Simulation summary

We ran r²SCAN on Hf3GeO8 (I-42m) and found that its C33 is 356.7 GPa, its C44 is 16.29 GPa and its polycrystalline Poisson's ratio ν (Hill average) is 0.393.

We ran r²SCAN on Ti6NiBi2 (P-62m) and found that its C33 is 157.9 GPa, its C44 is 73.95 GPa, its polycrystalline Poisson's ratio ν (Hill average) is 0.276, its isotropic aggregate VP is 5.029 km/s, its speed of sound (shear waves, polycrystal) is 2.797 km/s and its Debye temperature derived from elastic moduli is 352.0 K.